crystal; symmetry; method; calculated Eg [eV]
Cs₂ZrF₆; P-3m1, #164; HSE06; 9.2